We ran PBEsol ΔSCF on r2SCAN+rVV10 geometries on an O atom (bonded to C; one of 3 alike) of gaseous tricarbonyl(2,3-dimethylbutadiene)ruthenium (Ru(dmbd)(CO)3) (isolated molecule) (remark: its lab check passed, but lacked some of these elements) and found that its O 1s binding energy (referenced to the vacuum level, calibrated to one measured line) is 539.19 eV and its O 1s binding energy shift relative to O bonded to 2 H in gas-phase H₂O is -0.71 eV.